MgSn3O4 (I4mm), sheet, 2 layers by HSE06@PBE (remark: doubtful) → valence band maximum below the vacuum level 4.67 eV
zinc-blende SiGe (F-43m), (110) surface, 7.9 Å film, hydrogen-capped by PBE0@PBE → valence band maximum below the vacuum level 5.26 eV
CdZnS2 (P3m1), (11-20) surface, 3.9 Å film by DFT-PBEsol → valence band maximum below the vacuum level 6.26 eV
(1 0 0) HfO2 surface (Pca21), 7.8 Å film by HSE06@PBE → valence band maximum below the vacuum level 8.48 eV